Computed values

Compound, Functional, Remark, "Forward barrier Ea,fwd, referenced to the adsorbed reactant [eV]"
MoO2Br(ads) → MoO2(ads) + Br(ads) on the Mo(321) surface, optB88-vdW//rev-vdW-DF2, the same calculation in rev-vdW-DF2 missed its lab check, 0.11